r2SCAN gives Si3C2Ge in Cm (+0.75% biaxial strain in the (001) plane) a volume of 13.4 Å³/atom.

r2SCAN gives FeCaO2 in P4/mmm a density of states within about 0.2 eV of the Fermi level of 0.278 states/eV per atom, a mean Fermi velocity of 3.777 10⁵ m/s, a spin polarisation near the Fermi level of -64.26 % and a largest spin moment on one atom of 3.391 μB.

LDA gives Sc3BN4 in P3m1 a computed band gap of 2.18 eV.

When BP (zincblende, F-43m) is measured, the band gap is 2.1 eV (300 K). rev-vdW-DF2 gives boron phosphide in P-6m2 a computed band gap of 0.64 eV.

Experiment gives unstrained SnO2 (P42/mnm) an electron mass of 0.3 m_e (density-of-states). PBE gives rutile SnO2 in P42/mnm (+3% uniaxial strain along [001]) a mean electron effective mass of 0.14 m_e.

PBEsol predicts that Fe13Si3 in Pm-3m has a volume of 10.6 Å³/atom.

PBEsol gives VRuO4 in Cmmm (under biaxial strain of +1.5% in the (001) plane) a computed band gap of 0.00 eV.

PBE+U predicts that Bi2Fe2Ga2O9 in Pbam has a largest spin moment on one atom of 4.300 μB.